Simulation summary

| formula | symmetry | system | method | ¹⁴N A-tensor eigenvalue of smallest magnitude [MHz] | nitrogen-14 hyperfine interaction tensor eigenvalue with the middle absolute value [MHz] | largest-magnitude principal value of the ¹⁴N hyperfine tensor [MHz] | core spin-polarisation contribution to the ¹⁴N Fermi contact term [MHz] |
|---|---|---|---|---|---|---|---|
| h-BN | P63/mmc | vacancy of B next to interstitial H, at the measured lattice, charge -1, spin 1/2, about C2v symmetry, nucleus: N with 2 B at 1.39 to 1.41 Å, with the most spin, mean of 2 alike | HSE06 | 58.6 | 61.4 | 126 | -21.8 |